phosphorus at the Σ11 [1-10](113) symmetrical tilt grain boundary in body-centered cubic molybdenum, number of solute atoms per unit GB area = 1.01 nm⁻² by RPBE (remark: the same calculation in r2SCAN missed its lab check) → energy change on moving the solute from its most stable bulk Mo site to the most stable segregation site (negative if bound) -2.02 eV